According to r2SCAN molecular dynamics, the recoil ejection of N from the surface of isolated h-BN monolayer (N recoil of 20.71 eV, one trajectory, polar 25° from the outward normal, azimuth random among open directions, N outermost with 3 bonds to surface B atoms, 4.06 nm² cell, 0 K) has a restoring force on N at 3.8 fs of 4.42 eV/Å, a restoring force on N at 7.41 fs of 7.91 eV/Å, a restoring force on N at 10.92 fs of 8.12 eV/Å, a restoring force on N at 16.1 fs of 3.90 eV/Å, a restoring force on N at 22.26 fs of 3.41 eV/Å and a restoring force on N at 29.6 fs of 2.16 eV/Å.